antifluorite Li2Se [Fm-3m] | PBE | Voigt–Reuss–Hill shear modulus 26.38 GPa | Young's modulus (Voigt–Reuss–Hill average) 62.78 GPa | C11 66.56 GPa | C12 17.29 GPa | C44 27.62 GPa